Simulation summary

chalcopyrite BeP2Sn, temperature: 300
functional: r2SCAN
c-axis lattice thermal conductivity at 300 K from the Boltzmann transport equation with r2SCAN: 33.05 W/(m·K)
lattice thermal conductivity enhancement on isotopic purification at 300 K (r2SCAN): 18.2 %

BaCdO2 in Pnma, orthorhombic, temperature: 300
functional: r2SCAN
c-axis lattice thermal conductivity at 300 K from the Boltzmann transport equation with r2SCAN: 3.43 W/(m·K)

FeBeGe in I4mm, temperature: 300
functional: r2SCAN
c-axis lattice thermal conductivity at 300 K from the Boltzmann transport equation with r2SCAN: 15.04 W/(m·K)
lattice thermal conductivity enhancement on isotopic purification at 300 K (r2SCAN): 7.3 %

Cs4Ge3Pb in P-43n, cubic, temperature: 300
functional: r2SCAN
c-axis lattice thermal conductivity at 300 K from the Boltzmann transport equation with r2SCAN: 0.21 W/(m·K)

thorium oxyselenide in P4/nmm, tetragonal, temperature: 300
functional: r2SCAN+rVV10
c-axis lattice thermal conductivity at 300 K from the Boltzmann transport equation with r2SCAN: 4.87 W/(m·K)

Y4Zr3O12 in P-1, temperature: 300
functional: r2SCAN
c-axis lattice thermal conductivity at 300 K from the Boltzmann transport equation with r2SCAN: 5.37 W/(m·K)

P8PbZn in P4/nmm, tetragonal, temperature: 300
functional: r2SCAN
c-axis lattice thermal conductivity at 300 K from the Boltzmann transport equation with r2SCAN: 2.23 W/(m·K)

ordered Ga0.2Al0.8As in P2_1, monoclinic, temperature: 300
functional: r2SCAN
c-axis lattice thermal conductivity at 300 K from the Boltzmann transport equation with r2SCAN: 36.79 W/(m·K)